DFT results

Sn substituting for Mo at the (112)[1-10] symmetric tilt grain boundary in C11b MoSi2, substituting on the most open Mo site, one solute atom per 0.82 nm² | DFT (r2SCAN) (remark: not checked against measurements) | segregation energy from a substitutional site in bulk MoSi2 (negative if bound): -2.23 eV